{"formula": "low quartz (O2Si)", "case": "hafnium replacing silicon next to hafnium replacing silicon (Hf_Si–Hf_Si), charge +1, spin 1/2, about C1 symmetry, nucleus: Si with 4 O at 1.59 to 1.63 Å, 3.53 Å from the atom with the most spin", "xc": "PBEsol on HSE06 geometries", "remark": "the isotropic part lacks core polarization", "isotropic hyperfine interaction with the ²⁹Si nucleus [MHz]": 5.74, "silicon-29 dipolar hyperfine coupling constant (A∥ − A_iso)/2 [MHz]": -0.53}
{"formula": "amorphous phase of HfSiO4", "case": "reaction Si-O + HBr → Si-Br + H-O of one molecule with one Si-O bond, breaking one 1.6 Å bond picked so that both TS and product lie low in energy, where the target Si has 4 bonds to O and the outgoing O has 2 to Si meeting at 130°", "xc": "PBE0-D3(BJ) on r2SCAN+rVV10 geometries", "remark": "barely checked against measurements; a learned potential made the glass; other bonds change too; probably about 0.2 eV too low, to judge by coupled cluster on molecules; the search is unsure in glasses with a metal; the highest of 2 saddles; the attacked bond doesn't fully break; a higher saddle may lie on the way", "saddle-point energy (isolated molecule + pristine glass taken as zero) [eV]": 0.42}
{"formula": "wurtzite AlN", "sg": "P6_3mc", "case": "yttrium replacing aluminum (Y_Al), charge +1, spin 1/2, about Cs symmetry, nucleus: N with 4 Al at 1.85 to 1.91 Å, 2.78 Å from the atom with the most spin, mean of 2 alike", "xc": "r2SCAN on HSE06 geometries", "remark": "in a test radical the isotropic part was over 25% off the all-electron value", "isotropic part of the nitrogen-14 hyperfine tensor [MHz]": 4.09, "nitrogen-14 anisotropic hyperfine parameter (A∥ − a)/2 [MHz]": 4.00}
{"formula": "a-SiOₓ (x = 1.5, Si44O66 model)", "case": "reaction Si-O + H2 → Si-H + H-O of one molecule with one Si-O bond, attack on Si bonded to 3 O and 1 Si at one representative 1.62 Å bond, leaving O bonded to 2 Si, 148° bond angle at that O", "xc": "r2SCAN+rVV10", "remark": "not checked against measurements; the glass is a bond-switching model", "energy of the pre-reaction complex relative to the gas-phase molecule and the bare glass [eV]": -0.05}
{"formula": "cubic Mo3Si", "sg": "Pm-3n", "case": "vacancy-assisted tantalum migration, substitutional on the Mo site, paired with V_Mo", "xc": "DFT-r2SCAN", "Bader charge of Ta in the lowest-energy configuration [e]": 0.97, "magnetic moment of Ta in the lowest-energy state [Bohr magnetons]": 0, "relaxation volume in the lowest-energy state [Å³]": -3.9, "minimum Ta-Mo distance in the ground state [Å]": 2.59, "minimum Ta-Si distance in the ground state [Å]": 2.66}
{"formula": "orthorhombic SiTi", "sg": "Pnma", "case": "Ga_i migration, axes b < c < a", "xc": "RPBE on r2SCAN geometries", "remark": "not checked against measurements", "migration energy along [010] [eV]": 1.93, "3D migration barrier [eV]": 2.02, "transition-state solution energy of Ga, highest saddle, vs. elemental bulk Ga [eV]": 5.89, "E_int − E_min, with E_int for the true interstitial and E_min for the lowest-energy form, on a host site [eV]": 0.31, "Em for the direct interstitial mechanism, solute never residing on a host site [eV]": 1.62}
{"formula": "a parallel bilayer of GaSe midway between AbbA BccB and AbbA CaaC stacking", "case": "under a vertical pressure of 1 GPa, sites lettered from the bottom, anions in capitals", "xc": "rev-vdW-DF2", "remark": "not checked against measurements; sensitive to the choice of valence shells", "ΔE (ΔH) relative to AbbA BccB stacking [meV per unit cell]": 23.47, "perpendicular distance between facing atomic planes of neighbouring layers [Å]": 3.152}
{"formula": "added Mg atom in a-ZrO2", "case": "q = +2 e, Fermi level in mid-gap, arithmetic mean over the global-minimum sites of the cells", "xc": "HSE06 on r2SCAN geometries", "remark": "not checked against measurements; a learned potential made the glass", "solution energy relative to an isolated Mg atom [eV]": -5.74}
{"formula": "Si (Fd-3m) substitutionally doped with 1.5×10²¹ cm⁻³ Ti (3.12 at.%)", "case": "periodic dopants in charge state q = 0, undoped lattice parameters from r2SCAN, w/o SOC", "xc": "LAK on r2SCAN geometries", "remark": "not checked against measurements", "VBM energy of the doped crystal relative to the pristine VBM, after alignment at the host cores [eV]": -0.180, "spectral weight retained by the valence band edge [%]": 83, "Ti-projected weight of the valence-band edge [%]": 24}
{"formula": "α-Al2O3", "case": "calcium replacing aluminum next to copper at an interstitial site (Ca_Al–Cu_i), lowest-energy structure taken separately for each charge", "xc": "DFT-r2SCAN", "remark": "not checked against measurements", "defect relaxation volume for q = 0 [Å³]": 22.4, "rate of change of formation energy with (001) in-plane biaxial tensile strain at charge 0 [meV/%]": -614, "strain derivative of the defect formation energy under uniaxial tension along [100], charge state 0 [meV/%]": -217}
{"formula": "BN", "sg": "F-43m", "case": "Fe on B's site, net spin 4 μB at charge +1 and 5 μB at charge 0, in a metastable form at charge +1", "xc": "DFT-HSE06", "remark": "a lower electronic state was found", "ε(1+/0) − Ev [eV]": 0.45, "Ec − ε(1+/0) [eV]": 5.34}
{"formula": "(0001) surface of β-Si3N4 terminated by NH2 (6.0 nm⁻²) and NH (6.0 nm⁻²)", "case": "etch step (*N)2(*NH)SiBr + HF(g) + H2O(g) → (*N)2SiBrF···*NH2 + H2O(g) (HF adding across the Si-N back bond (to *NH), with H2O as the proton's relay), in-plane cell area of 1.50 nm²", "xc": "HSE06-D3(BJ)//r2SCAN+rVV10 with a CCSD(T) cluster correction", "remark": "r2SCAN+rVV10 missed its lab check on barriers; a proton is already shared or passed in the adsorbed state", "activation energy Ea with respect to the adsorbed reactant state [eV]": 1.90}